Calculated properties

| crystal | symmetry | theory | ΔE_f [eV atom⁻¹] |
|---|---|---|---|
| YTlNa2O4 | P2/m | r2SCAN | -2.11 |
| Na2KB3O6 | P1 | r2SCAN | -2.42 |
| VTaHgO6 | Cm | r²SCAN+D4 | -2.28 |
| PdK2S2 | Immm | HSE06 | -1.04 |
| Ag3Rb2P2 | P3m1 | r2SCAN | -0.26 |
| Y4Ge2Sb | I-42d | r2SCAN | -1.06 |
| Ga4Ni3Na6K2 | P-3m1 | r²SCAN+rVV10 | -0.15 |
| CaNi2P2 | I4/mmm | r²SCAN+rVV10 | -0.94 |